Computed values

An O atom occupying a C lattice site (OC) in C2 Cr1 Sc1 in #194 (1 out of 16) was studied in DFT (PBEsol), where its energy of substitution equals -3.01 eV.
Within r2SCAN+SOC, a Hf atom occupying an Y lattice site (HfY) in Ru2 Si2 Y1 in #139 (1 out of 5) (remark: doubtful: it includes the strain energy of another functional's geometry) is found to have an energy of substitution of 1.09 eV.
Within PET-OMat-S (machine-learned potential), a Cl atom occupying a Se lattice site (ClSe) (site 1 of 3) in Pt2 Se6 Sn1 in #164 (1 out of 24) (remark: doubtful: it includes the strain energy of another functional's geometry) is found to have an energy of substitution of 0.28 eV.
A Pb atom occupying a Bi lattice site (PbBi) in Bi1 O2 Sc1 Te1 in #107 (1 out of 5) was studied in DFT (PBE), where its energy of substitution equals -0.19 eV.
Within DFT (PBEsol), Rb substituting for K in KBi2 in I41/amd (under +3.6% of biaxial strain in the (001) plane, 1 in 8) is found to have an energy of substitution of -0.04 eV.
Within DFT (PBE), a C atom occupying a N lattice site (CN) (site 1 of 3) in ordered Ta0.2Nb0.8N in #187 (1 out of 20) (remark: doubtful: it includes the strain energy of another functional's geometry) is found to have an energy of substitution of 1.58 eV.
An As atom occupying a Si lattice site (AsSi) (site 2 of 3) in C1 Si7 in #146 (1 out of 28) was studied in RPBE (remark: doubtful: it includes the strain energy of another functional's geometry), where its energy of substitution equals 0.83 eV.
A Ge atom occupying an In lattice site (GeIn) (site 1 of 2) in Al2 Ga1 In3 Sb6 in #115 (1 out of 6) was studied in PET-MAD-S 1.6 (machine-learned potential), where its energy of substitution equals 0.88 eV.
Within DFT (PBEsol), substitutional I (ITe) in t-Te (1 out of 27) (remark: doubtful) is found to have an energy of substitution of 0.01 eV.
Within DFT (PBE), Se substituting for Te (site 2 of 2) in CsRbIn2Te4 in C2 (1 in 16) (remark: doubtful: it includes the strain energy of another functional's geometry) is found to have an energy of substitution of -0.36 eV.
Within PET-OMAD-S (machine-learned potential), a Sn atom occupying a Sb lattice site (SnSb) in As1 B2 Sb1 in #115 (1 out of 8) is found to have an energy of substitution of 0.58 eV.
Within revPBE+D3(BJ), a Sb atom occupying a Mg lattice site (SbMg) in Ca1 F4 Mg1 in #65 (1 out of 4) (remark: doubtful: it includes the strain energy of another functional's geometry) is found to have an energy of substitution of 5.88 eV.